Calculated properties

[PBEsol ΔSCF on r2SCAN+rVV10 geometries] clean amorphous InGaZnO4 surface, O atom (bonded to H and C, and to Zn of the surface; donating an H bond to O) of intact adsorbed iPrOH, adsorption density 0.86 nm⁻² (remark: not checked against measurements; one small patch, and a learned potential made the glass): core-level O 1s binding-energy shift (relative to O bonded to H and C in gaseous iPrOH) = 0.10 eV
[LAK ΔSCF on r2SCAN geometries] a-In–Ga–Zn–O with cation ratio In:Ga:Zn = 3:1:2, O atom (neighbours Zn at 1.89 Å (which has 4 O), Zn at 1.99 Å (5 O), In at 2.15 Å (5 O), In at 2.39 Å (4 O); 3.57 Å from the defect) at an O vacancy (charge 0; the missing O was bonded to 2 In and 1 Ga; nearest metals In at 1.7 Å, In at 1.9 Å, Ga at 2.3 Å, In at 3.3 Å and In at 3.7 Å) (remark: not checked against measurements; a learned potential made the glass; it may ionize in a larger cell): O 1s BE shift vs. mean O BE of the defect-free film = -0.51 eV
[LAK ΔSCF on r2SCAN geometries] indium gallium oxide (amorphous, 1 In per 2 Ga), O atom (neighbours Ga at 1.86 Å (which has 5 O), In at 2.01 Å (5 O), In at 2.21 Å (5 O)), melt-quench model no. 2, without defects (remark: not checked against measurements; a learned potential made the glass): O 1s BE shift vs. mean O BE of the defect-free film = -0.32 eV
[LAK ΔSCF on r2SCAN geometries] gallium zinc oxide (amorphous, 1 Ga per 5 Zn), O atom (of a hydroxyl; neighbours Zn at 2.02 Å (which has 4 O), Zn at 2.11 Å (5 O), Zn at 2.12 Å (4 O); H at 0.968 Å; 0.97 Å from the defect) at interstitial H (charge +1; as a hydroxyl; nearest metals Zn at 2.3 Å, Zn at 2.4 Å, Zn at 2.5 Å, Zn at 2.7 Å and Zn at 2.7 Å) (remark: a learned potential made the glass; includes a lasting rearrangement of the glass; without the cell's charged background, about 0.2 eV higher per unit of positive charge): O 1s BE shift vs. mean O BE of the defect-free film = 1.42 eV
[HSE06 ΔSCF on r2SCAN geometries] α-quartz SiO2 (P3221), vacancy of O next to a vacancy of Si, charge -2, atom: O with 1 Si at 1.54 Å, 1.8 Å from the defect (remark: such values missed their lab check): O 1s core-level binding energy shift from the defect-free crystal = -5.53 eV
[r2SCAN ΔSCF on HSE06 geometries] SiO2/Si(001) (biaxial strain: 1.5%, compressive), O atom (bonded to 2 Si at 1.61 to 1.63 Å with an angle of 166°; 1.6 Å from the defect's centre; 0.4 Å into the amorphous SiO2 from the interface) at a Si dangling bond (backed by two Si and one O) (charge 0; spin moment 1 μB; 0.8 Å into the Si from the interface) in a stack (remark: atoms' shifts narrowly missed their lab check; one small model of the interface; the mean of any spin-split line): ΔEB(O 1s) relative to the same atom in the defect-free system = -0.01 eV
[r2SCAN ΔSCF on HSE06 geometries] HfO2/Si(001), O atom (bonded to 3 Hf at 1.99 to 2.23 Å; 6.1 Å into the amorphous HfO2 from the interface) in a stack (remark: atoms' shifts narrowly missed their lab check; one small model of the interface): O 1s binding energy shift relative to the average inside the amorphous HfO2 = 0.23 eV
[r2SCAN ΔSCF on r2SCAN+rVV10 geometries] clean α-Al2O3(0001) surface, O atom (in C5HF6O2; bonded to C, and to Al of the surface; one of 2 alike) of reacted hexafluoroacetylacetone (enol) (split into C5HF6O2 (on Al) and H (on O)), adsorption density 0.73 nm⁻² (remark: not checked against measurements; other products may be lower; less sure, as electrons probably drifted into a level that the hole pulls down): core-level O 1s binding-energy shift (relative to O bonded to C in gaseous Hhfac) = -0.39 eV, final-state (screening) part of the O 1s shift (relative to O bonded to C in gaseous Hhfac) = -0.84 eV
[r2SCAN ΔSCF] indium gallium oxide (amorphous, 3 In per 1 Ga), O atom (neighbours Ga at 1.89 Å (which has 4 O), In at 2.29 Å (5 O), In at 2.34 Å (5 O), In at 2.36 Å (6 O)), melt-quench model no. 2, without defects (remark: not checked against measurements; a learned potential made the glass): O 1s BE shift vs. mean O BE of the defect-free film = 0.04 eV
[r2SCAN ΔSCF] amorphous In-Ga-Zn oxide (In:Ga:Zn = 2:2:1), O atom (neighbours Ga at 1.86 Å (which has 4 O), Ga at 1.87 Å (4 O), In at 2.17 Å (6 O)), defect-free, quenched sample 8 (remark: not checked against measurements; a learned potential made the glass): O 1s BE shift vs. mean O BE of the defect-free film = 0.69 eV
[PBEsol ΔSCF on r2SCAN geometries] monoclinic HfO2(010) between W(110) electrodes, O atom (bonded to 1 W at 1.97 Å and 2 Hf at 2.02 to 2.07 Å; 2.0 Å into the monoclinic HfO2(010) from the electrode's outer plane) in a stack (remark: atoms' shifts narrowly missed their lab check; one small model of the interface; the shift's zero is unsure by a few tenths of an eV): core-level shift (CLS) of O 1s from its mean binding energy in (010)-oriented monoclinic HfO2 between 3 and 5.5 Å from the metal = -0.34 eV, O 1s initial-state shift with respect to the average binding energy in monoclinic HfO2(010) at 3–5.5 Å from the metal = 0.02 eV, final-state contribution to the O 1s core-level shift relative to the mean line 3 to 5.5 Å from the metal in monoclinic HfO2(010) = -0.36 eV
[r2SCAN ΔSCF on HSE06 geometries] HfO2 on SiO2/Si(110), O atom (bonded to 3 Hf at 2.08 to 2.39 Å; 5.2 Å into the amorphous HfO2 from the SiO2/HfO2 interface nearest the channel's upper face) in a stack (remark: atoms' shifts narrowly missed their lab check; one small model of the interface; includes this model's interface dipole): O 1s core-level shift relative to the mean binding energy inside the amorphous SiO2 on the channel's top face = -1.74 eV